First-principles data

| formula | case | method | remark | result |
|---|---|---|---|---|
| calcium-doped ZrO2 in the polar Pca2_1 phase, Ca on 3.12% of cation sites with compensating V_O on 1.56% of O sites | (111) film, biaxial strain ε = +2%, one quasi-random cation arrangement in a Zr31CaO63 cell | HSE06 on r2SCAN+rVV10 geometries | not checked against measurements | computed E_g (counting any defect levels) 5.02 eV |
| stack of MoSe2, MoSe2 and WSe2 (bottom to top) in AbA CaC BcB stacking | bottom-up stacking notation, uppercase anions, strained into a commensurate 1×1 cell | HSE06 on r2SCAN+rVV10 geometries | not checked against measurements | computed E_g 1.63 eV |
| rutile TiO2 with 4 Ge for Ti in 8 formula units | one quasi-random cell, stress-free, space group Cm | HSE06 on r2SCAN+rVV10 geometries | not checked against measurements | computed E_g 3.25 eV |
| Ca and Hf co-doped wurtzite Al0.67Sc0.33N (8.33% and 8.33% of cation sites, respectively) | stress-free, Al24Sc16Hf4Ca4N48 SQS supercell, one configuration | LDA | the same calculation in HSE06 missed its lab check | computed E_g (counting any defect levels) 2.03 eV |